First-principles data

[r2SCAN+U] perovskite YTiO3: density = 5.28 g/cm³, energy above competing phases = -42 meV/atom
[GGA-PBEsol] hexagonal Re4TcC3 (P-6m2, no. 187): density = 16.66 g/cm³, energy above competing phases = 20 meV/atom, states at Fermi level = 0.27 per eV per atom
[r²SCAN] rhombohedral La3Se2F2 (R-3m, no. 166): density = 6.21 g/cm³, energy above competing phases = 91 meV/atom, cohesive energy = 5.57 eV/atom, states at Fermi level = 0.54 per eV per atom
[r²SCAN] cubic barium digermanide (P4332, no. 212): density = 5.60 g/cm³, energy above competing phases = 50 meV/atom, cohesive energy = 3.85 eV/atom [measured: BaGe2 (orthorhombic BaSi2 type, Pnma): density = 5.14 g/cm³]
[r²SCAN] orthorhombic Nd7VO4Se8 (Pbam, no. 55): density = 6.36 g/cm³, energy above competing phases = -7 meV/atom
[r²SCAN] orthorhombic MoAlSi (Fdd2, no. 43): density = 5.90 g/cm³, energy above competing phases = 20 meV/atom, cohesive energy = 5.03 eV/atom, states at Fermi level = 0.33 per eV per atom
[r²SCAN] hexagonal CaLa2Cu6 (P6/mmm, no. 191): density = 6.36 g/cm³, energy above competing phases = 19 meV/atom, cohesive energy = 3.85 eV/atom, states at Fermi level = 0.60 per eV per atom
[r²SCAN] trigonal CoNi3 (P-3m1, no. 164): density = 9.24 g/cm³, energy above competing phases = 14 meV/atom, cohesive energy = 4.67 eV/atom, states at Fermi level = 0.97 per eV per atom
[r2SCAN+rVV10] LiIn5Se8 (F-43m): density = 5.60 g/cm³, energy above competing phases = -5 meV/atom, cohesive energy = 3.38 eV/atom
[r²SCAN] triclinic Na2Sr10Zn12O22(O2) (P1, no. 1): density = 5.28 g/cm³, energy above competing phases = 52 meV/atom, cohesive energy = 4.31 eV/atom
[r²SCAN] orthorhombic Zr3AlGe2Si3 (Fdd2, no. 43): density = 5.60 g/cm³, energy above competing phases = 180 meV/atom, cohesive energy = 5.19 eV/atom, states at Fermi level = 0.35 per eV per atom
[r2SCAN+rVV10] rhombohedral CsTaWN4 (R-3m, no. 166): density = 6.05 g/cm³, energy above competing phases = 46 meV/atom, cohesive energy = 6.11 eV/atom
[r²SCAN] hexagonal NbPtAl (P63/mmc, no. 194): density = 11.04 g/cm³, energy above competing phases = 59 meV/atom, cohesive energy = 5.98 eV/atom, states at Fermi level = 0.61 per eV per atom
[r²SCAN] cubic LiTb4Ni (F-43m, no. 216): density = 7.50 g/cm³, states at Fermi level = 0.91 per eV per atom
[r2SCAN+rVV10] Sc2S3 (P21/m): density = 2.94 g/cm³, cohesive energy = 5.69 eV/atom [measured: Sc2S3 (Fddd): cohesive energy = 5.71 eV per atom (heats of formation); Sc2S3 (orthorhombic, Fddd): density = 2.91 g/cm³ (298 K)]
[r²SCAN] triclinic Ca15Ti15Ru2O48 (P1, no. 1): density = 4.26 g/cm³, energy above competing phases = 38 meV/atom, cohesive energy = 6.39 eV/atom
[r2SCAN+rVV10] orthorhombic Li10Ca5SnSi4S20 (I222, no. 23): density = 2.44 g/cm³, cohesive energy = 4.29 eV/atom
[r2SCAN+rVV10] tetragonal Eu4As2O (I4/mmm, no. 139): density = 7.32 g/cm³, energy above competing phases = 3 meV/atom, cohesive energy = 4.55 eV/atom, states at Fermi level = 0.09 per eV per atom
[r²SCAN] tetragonal Nb9VO25 (I-4, no. 82): density = 4.49 g/cm³, energy above competing phases = -8 meV/atom, cohesive energy = 6.68 eV/atom
[r²SCAN] hexagonal Co3Ga (P63/mmc, no. 194): density = 8.99 g/cm³, energy above competing phases = 82 meV/atom, cohesive energy = 4.27 eV/atom, states at Fermi level = 1.18 per eV per atom
[r²SCAN] rhombohedral Ce2OsIr3 (R-3m, no. 166): density = 15.91 g/cm³, cohesive energy = 6.89 eV/atom, states at Fermi level = 1.51 per eV per atom
[r²SCAN] triclinic NiSn3V16O48 (P1, no. 1): density = 3.40 g/cm³, energy above competing phases = 57 meV/atom, cohesive energy = 5.56 eV/atom
[r2SCAN+rVV10] MgInO(PO4) (Pnnm): density = 3.96 g/cm³, energy above competing phases = 114 meV/atom, cohesive energy = 5.21 eV/atom
[r2SCAN+rVV10] tetragonal dizirconium silicide (I4/mcm, no. 140): density = 6.05 g/cm³, energy above competing phases = -48 meV/atom, cohesive energy = 6.44 eV/atom, states at Fermi level = 0.43 per eV per atom [measured: density = 5.8 g/cm³]
[r2SCAN+rVV10] orthorhombic Ti2Fe3Si (Immm, no. 71): density = 6.92 g/cm³, energy above competing phases = 77 meV/atom, cohesive energy = 5.32 eV/atom
[r²SCAN] Li2Zn2GaAlAs4 (I-42m): density = 4.61 g/cm³, energy above competing phases = 39 meV/atom, cohesive energy = 2.95 eV/atom
[r²SCAN] cubic ThPt3 (Pm-3m, no. 221): density = 18.10 g/cm³, energy above competing phases = 33 meV/atom, cohesive energy = 6.87 eV/atom, states at Fermi level = 0.34 per eV per atom
[r²SCAN] YBi4 (R-3m): density = 9.12 g/cm³, energy above competing phases = 334 meV/atom, cohesive energy = 2.77 eV/atom, states at Fermi level = 0.96 per eV per atom
[r2SCAN+rVV10] La4YON4 (I4/m): density = 6.85 g/cm³, energy above competing phases = 43 meV/atom, cohesive energy = 6.33 eV/atom, states at Fermi level = 0.18 per eV per atom
[r²SCAN] triclinic Ba3LaCu4OSe4F3 (P-1, no. 2): density = 6.22 g/cm³, energy above competing phases = 47 meV/atom, cohesive energy = 4.77 eV/atom
[r²SCAN] NaLi3Mg4Sb4O16 (C2): density = 4.56 g/cm³, energy above competing phases = 39 meV/atom, cohesive energy = 4.58 eV/atom
[r2SCAN+U] V9SiO25 (P-1): density = 3.36 g/cm³, energy above competing phases = 74 meV/atom